optB88-vdW//rev-vdW-DF2 run on the reaction CH2C(O)O* → CHC(O)O* + H* on Ir(111) (remark: not checked against measurements) finished: ΔE_rxn (species adsorbed separately) = 0.16 eV
r2SCAN run on 180° domain wall on (110) in polar orthorhombic (Pca21) Hf0.5Zr0.5O2, with the tetragonal pattern kept and the polar layers in register, cations ordered in planes that alternate along a (remark: not checked against measurements) finished: domain wall energy = 320.8 mJ/m², coherent domain-wall motion barrier per step, with O kept in its cation tetrahedron = 55.6 mJ/m², ΔP across the domain wall with O confined to its cation tetrahedron = 103.9 μC/cm2
LAK on r2SCAN geometries run on GaAs (F-43m) at a substitutional Se doping level of 3.4×10²⁰ cm⁻³ (As-site dopant fraction x = 1.56%), periodic charge-neutral doping, pristine r2SCAN lattice constants, SOC not included (remark: not checked against measurements) finished: cell volume times rms matrix element of the dopant potential between conduction states separated by 0.96 Å⁻¹ and lying 0.43 eV from the band edge = 110 eV Å³
PBE0-D3(BJ)/SMD//B3LYP-D4 run on the aqueous cleavage of the Ti-O bond of Ti(OH)3-OTi(OH)3 (a cluster model of TiO2) by H2PO4⁻, 3 further explicit waters, etchant at 1 mol/L, a path on which the metal first binds the new group (remark: this method missed its lab check; includes the metal's uptake of water; the metal may hold too few waters; forms with a further bridge, which can be much lower, were left out) finished: free energy of intermediate 3 with respect to the isolated reactants at 25 °C (bond not yet cleaved, metal bearing a new group other than water) = -16.7 kJ/mol, fourth transition-state free energy with respect to infinitely separated reactants (titanium–oxygen bond cleavage, 25 °C) = 6.2 kJ/mol, Gibbs energy of the fourth intermediate relative to the separated reactants (with the bond whole and a new group other than water on the metal, 25 °C) = 0.1 kJ/mol, free-energy difference at 25 °C (fifth transition state, with Ti–O cleavage, minus separated reactants) = 1.5 kJ/mol, ΔG(separated reactants → product complex) at 25 °C = -10.1 kJ/mol
harmonic transition-state theory on optB88-vdW//rev-vdW-DF2 run on elementary step BHF2* + * → BF2* + H* on Mo(321) (remark: the same calculation in rev-vdW-DF2 missed its lab check on barriers) finished: log10 of the forward rate constant in s⁻¹ at 200 °C = 11.8, log10 of the forward rate constant in s⁻¹ at 300 °C = 12.1, log10 of the forward rate constant in s⁻¹ at 400 °C = 12.3, log₁₀(k_−1/s⁻¹), reverse step, per site with θ = 1 for each reacting adsorbate, T = 300 °C = 9.5, log10 of the reactive sticking coefficient at 300 °C = 0.0
rev-vdW-DF2 run on loss of one H atom from adsorbed CH3CH to the Co/Si-terminated CoSi2(110) surface, leaving CH3C* and H* (remark: not checked against measurements) finished: ΔE_rxn (species adsorbed separately) = 0.39 eV
PBEsol run on polar orthorhombic (Pca21) Hf0.5Zr0.5O2 with Al on 3.12% of the cation sites and Ta on 3.12% of the cation sites, stress-free, single Hf15Zr15AlTaO64 special quasirandom structure, collective polarization reversal through the nonpolar tetragonal intermediate (remark: not checked against measurements) finished: ΔEsw (switching barrier) = 46.9 meV per formula unit, energy of the switched state referenced to the as-built state, dopants staying on the same sites = 0.3 meV per formula unit, ferroelectric polarization Ps along c, half of the total reversal 2P_s = 52.2 μC/cm2
HSE06 ΔSCF on r2SCAN+rVV10 geometries run on α-cristobalite SiO2(101) with 4.9 single silanols per nm², In atom (in C2H6InO3; bonded to 2 C, and to O of the surface) of the adsorbed product of the step O-InMe2* + O3 → O-InMe(CH2-OOOH)* (earlier: InMe3 binds at O-H and loses Me as CH4), coverage 0.61 per nm² (remark: not checked against measurements; the product may have lower forms) finished: ΔCEBE(In 3d5/2) relative to In bonded to 3 C in gas-phase InMe3 = 0.32 eV
r2SCAN+rVV10 run on hydroxylated monoclinic HfO2(-111) slab carrying 2.3 bridging and 2.3 terminal OH groups per square nanometer, band of the bend of CH bonded to two C (the 4th highest in wavenumber of 9 such; 2 modes per cell) at the reacting site after the step OH* + aniline → NHPh* + H2O, A_cell = 1.3 nm² (remark: such values missed their lab check in r2SCAN+rVV10; the product may have lower forms) finished: lowest harmonic frequency in the band = 1164 cm^-1, max. harmonic freq. in the band = 1194 cm^-1
r2SCAN with a full core hole run on amorphous In-Ga-Zn oxide (In:Ga:Zn = 10:1:1), O atom (neighbours Zn at 1.99 Å (which has 5 O), In at 2.00 Å (5 O), In at 2.05 Å (5 O)), defect-free, quenched sample 2, 1 eV broadening, energy scale calibrated to ZnO's measured peak (remark: not checked against measurements; a learned potential made the glass) finished: peak absorption cross section at the oxygen K edge (1st peak out of 5) = 0.72 Mb, peak absorption cross section at the oxygen K edge (2nd peak out of 5) = 0.68 Mb, O K-edge XANES peak cross-section (peak 3 of 5) = 0.65 Mb, absolute height of the 4th of 5 oxygen K-edge XAS peaks = 0.71 Mb, absolute height of the 5th of 5 oxygen K-edge XAS peaks = 0.58 Mb
r2SCAN on r2SCAN+rVV10 geometries run on Si in place of Al paired with C in place of N at the 180° domain wall on (10-10) in wurtzite AlN, the zigzag inversion boundary IDB*, charge 0, defect at (0.333, 0.667, 0) and (0.333, 0.667, -0.5) of the non-polar parent's cell, one defect per 93 Å² of wall, wall moving held flat (remark: not checked against measurements) finished: barrier to the wall stepping through the defect in the more favorable direction = 2.353 eV, domain-wall step barrier through the defect, harder direction = 3.412 eV, maximum cumulative energy rise as the domain wall passes the defect, easier direction = 3.305 eV, largest overall uphill energy for the domain wall to get past the defect, harder of the two directions = 3.995 eV, pristine-wall migration barrier for the same area of wall = 3.110 eV
r2SCAN on HSE06 geometries run on wurtzite gallium nitride (space group P63mc, hexagonal), H_i, charge 0, spin 1/2, about C3v symmetry, nucleus: Ga with 4 N at 1.94 to 1.96 Å, 3.8 Å from the atom with the most spin, mean of 3 alike (remark: this charge is never the stable one; rough, as it's sensitive to the k-mesh; the isotropic part lacks core polarization; in a test radical the isotropic part was over 25% off the all-electron value) finished: isotropic hyperfine parameter a(⁶⁹Ga) = 11.1 MHz, b(⁶⁹Ga) (axial hf term, A∥ = a + 2b) = 1.08 MHz